Computed values

| Compound | Space group | Theory | Resistivity at 300 K [μΩ cm] | experiment |
|---|---|---|---|---|
| HfRh4Zn2Al | P4/mmm | r²SCAN | 7.7 | - |
| NiIr8 | I4/mmm | PBEsol+SOC | 19.0 | - |
| Hf$_2$Ni | I4/mcm | r²SCAN | 110.0 | - |
| Sr3Al2Si2 | Immm | r²SCAN | 56.0 | - |
| B2 RhZn | - | r²SCAN | 4.6 | - |
| stumpflite (PtSb) | - | r²SCAN | 18.0 | - |
| Ca$_2$Cu | Pnma | r²SCAN | 17.0 | - |
| CNdRh$_3$ | Pm$\bar{3}$m | r²SCAN | 23.0 | - |
| Ba$_3$In$_8$Mg$_3$ | Immm | r²SCAN | 39.0 | - |
| Au$_2$Ga$_2$Sr | P4/nmm | r²SCAN | 29.0 | - |
| Al$_7$Cu$_2$LaY$_2$ | R$\bar{3}$m | r²SCAN | 24.0 | - |
| BTa | Cmcm | r²SCAN | 9.0 | resistivity 100 μΩ cm (293 K) |